Computed values

crystal & symmetry & system & experiment & method & remark & result \\
\hline
Al$_2$BN$_3$ & P6$_3$mc & - & - & DFT (LDA) & - & hole conductivity effective mass (directional harmonic mean) 0.796 m0 \\
Li$_2$PbNb$_2$O$_7$ & I4/mmm & - & - & DFT-PBEsol & - & hole conductivity effective mass (directional harmonic mean) 1.021 m0 \\
TiO$_2$-II & Pbcn & -3% biaxial strain in the (010) plane & unstrained TiO2 (anatase, I41/amd): hole mass 0.8 m_e & GFN1-xTB (tight binding) & doubtful & hole conductivity effective mass (directional harmonic mean) 1.353 m0 \\
Sc$_2$AlBN$_4$ & Cm & - & - & DFT-r2SCAN & doubtful & hole conductivity effective mass (directional harmonic mean) 0.904 m0 \\
In$_5$GaP$_6$ & Cm & - & - & DFT-PBE & - & hole conductivity effective mass (directional harmonic mean) 0.115 m0 \\
AlB$_2$N$_3$ & P6$_3$/mmc & at 6 GPa & - & DFT-PBEsol & doubtful & hole conductivity effective mass (directional harmonic mean) 1.187 m0 \\
K$_2$AuF$_5$ & Cmcm & - & - & PBE+D3(BJ) & doubtful & hole conductivity effective mass (directional harmonic mean) 2.982 m0 \\
CsKH$_6$SnO$_6$ & R3 & +3% biaxial strain in the (0001) plane & - & DFT-PBE & doubtful & hole conductivity effective mass (directional harmonic mean) 3.281 m0 \\
ordered CdSe$_{0.25}$Te$_{0.75}$ & Cm & -1.2% biaxial strain in the (100) plane & - & PW91 & - & hole conductivity effective mass (directional harmonic mean) 0.153 m0; strain energy E$_s$ 2.084 meV per atom; avg. in-plane stress (+ = tension) -0.816 GPa \\
Sr$_2$BN$_2$I & R$\bar{3}$m & - & - & GLLB-SC & doubtful & hole conductivity effective mass (directional harmonic mean) 3.122 m0 \\
ordered GaP$_{0.25}$As$_{0.75}$ & Pc & +1% biaxial strain in the (010) plane & - & DFT-PBEsol & - & hole conductivity effective mass (directional harmonic mean) 0.092 m0; strain energy E$_s$ 1.977 meV per atom; avg. in-plane stress (+ = tension) 1.555 GPa \\
Cu$_2$Cd$_3$P$_{10}$ & R3m & -1% uniaxial strain along [1-100] & - & WC & - & hole conductivity effective mass (directional harmonic mean) 0.303 m0 \\
Nb$_2$O$_5$ & Pbam & +0.75% biaxial strain in the (010) plane & - & DFT-PBE & doubtful & hole conductivity effective mass (directional harmonic mean) 5.385 m0 \\
Al$_6$MoO$_{12}$ & R$\bar{3}$ & - & - & DFT-PBEsol & doubtful & hole conductivity effective mass (directional harmonic mean) 0.989 m0 \\
super-tetragonal BiFeO$_3$ & - & +1.6% biaxial strain in the (001) plane, other dimensions held & - & rev-vdW-DF2 & doubtful & hole conductivity effective mass (directional harmonic mean) 2.881 m0 \\
PbBr$_2$ & - & two-dimensional crystal & - & optB88-vdW & doubtful & hole conductivity effective mass (directional harmonic mean) 2.865 m0 \\
Ag$_2$GaAlTe$_4$ & I$\bar{4}$ & - & - & DFT (LDA) & - & hole conductivity effective mass (directional harmonic mean) 0.150 m0 \\
AlN & - & +1.6% uniaxial strain along [0001] & - & DFT (LDA) & - & hole conductivity effective mass (directional harmonic mean) 0.791 m0; strain energy E$_s$ 2.547 meV per atom; uniaxial stress (+ tensile, − compressive) 5.346 GPa \\
Tl$_3$BiSe$_3$ & R3m & - & - & GLLB-SC & - & hole conductivity effective mass (directional harmonic mean) 0.494 m0 \\
Sr$_2$HfSnO$_6$ & I4/m & - & - & AM05 & doubtful & hole conductivity effective mass (directional harmonic mean) 2.121 m0 \\
TiSiC2 & P3m1 & - & - & rSCAN & doubtful & hole conductivity effective mass (directional harmonic mean) 0.751 m0 \\
Sn$_2$ZrGeO$_8$ & Pmm2 & - & - & AM05 & - & hole conductivity effective mass (directional harmonic mean) 1.695 m0 \\
H$_2$SO$_3$ & P1 & on the lattice of H2SeO3 & - & rev-vdW-DF2 & doubtful & hole conductivity effective mass (directional harmonic mean) 4.095 m0 \\
SnGeSi$_2$O$_8$ & P2/m & - & - & DFT-PBEsol & - & hole conductivity effective mass (directional harmonic mean) 1.351 m0 \\